First-principles data

GGA-PBEsol run on VC (P-6m2), (11-20) surface, 9.8 Å film finished: magnetization M = 0.1 μB per atom